Simulation summary

We ran DFT (r2SCAN) on rubidium calcium plutonium oxide (Rb4CaPu3O8) (R-3m) and found that its unsigned on-site spin magnetic moment (Pu, w/ SOC) is 3.97 μ_B and its spin contribution to the total magnetic moment with SOC is 13.54 μB per formula unit. We ran DFT (r2SCAN) on RuBaSbO6 (P312) and found that its unsigned on-site spin magnetic moment (Ru, w/ SOC) is 1.57 μ_B. We ran DFT (r2SCAN) on Y2MnIr3Si4 (P-4m2) and found that its unsigned on-site spin magnetic moment (Mn, w/ SOC) is 3.29 μ_B. When the Ta-Fe-Co-Ni compound TaFeCoNi (Pmmm) is calculated with DFT (r2SCAN), the unsigned on-site spin magnetic moment (Ta, w/ SOC) is 0.39 μ_B, the unsigned on-site spin magnetic moment (Fe, w/ SOC) is 2.07 μ_B, the unsigned on-site spin magnetic moment (Co, w/ SOC) is 0.70 μ_B and the spin contribution to the total magnetic moment with SOC is 1.91 μB per formula unit.